Within LDA, CsClF (I4/mmm) (remark: doubtful) is found to have a reciprocal of the direction-averaged inverse hole effective mass of 3.544 m0.
Within LDA, SrCaAuAs (F-43m) (remark: doubtful: the gap is so narrow that the bands may be inverted) is found to have a reciprocal of the direction-averaged inverse hole effective mass of 0.108 m0.
Rb₄I₃BrF₄ (Amm2) was studied in HISS, where its reciprocal of the direction-averaged inverse hole effective mass equals 1.222 m0, its G_H equals 5.14 GPa, its isotropic Young's modulus in the Voigt–Reuss–Hill (VRH) scheme equals 13.99 GPa, its highest Γ-point phonon frequency of the simulation cell equals 262.9 cm^-1, its energy relative to the composition-weighted average of RbBrF and RbIF in their I4/mmm forms equals -8.428 meV/atom and its Hill-averaged Poisson ratio equals 0.362.
Zn3WN4 (I-42m) was studied in r2SCAN (remark: doubtful), where its reciprocal of the direction-averaged inverse hole effective mass equals 0.857 m0.
Within HSE06, Na₂HfCl₄Br₂ (I4/m) (remark: doubtful) is found to have a reciprocal of the direction-averaged inverse hole effective mass of 2.096 m0.
CaGa2S3Se (P1) was studied in r2SCAN, where its reciprocal of the direction-averaged inverse hole effective mass equals 1.065 m0.
Within PBEsol, KNaTeBr₄Cl₂ (C2) (remark: doubtful) is found to have a reciprocal of the direction-averaged inverse hole effective mass of 2.915 m0.
Rb4HIBr2 (P2/m) was studied in optB88-vdW (remark: doubtful), where its reciprocal of the direction-averaged inverse hole effective mass equals 4.808 m0.
ZrSnPtS4Se2 (Cm) was studied in SCAN (remark: doubtful), where its reciprocal of the direction-averaged inverse hole effective mass equals 0.466 m0.
Within mBJ, Na6B2AsP3 (R3) is found to have a reciprocal of the direction-averaged inverse hole effective mass of 1.030 m0.
Within optB88-vdW, BaAu2SnO2Se2 (C2) is found to have a reciprocal of the direction-averaged inverse hole effective mass of 1.009 m0.
Na₄AlInI₆ (C2/m) was studied in LDA, where its reciprocal of the direction-averaged inverse hole effective mass equals 0.413 m0 and its energy relative to the composition-weighted average of Na₂AlI₃ and Na₂InI₃ in their Immm forms equals 0.442 meV/atom.